Computed values

When Zn3Ga3SbAs2S3 (space group Cm) is calculated with HSE (remark: doubtful: it includes the strain energy of another functional's geometry), the energy of mixing from ZnGaAsS and ZnGaSbS in the R3m structure is 3.235 meV/atom.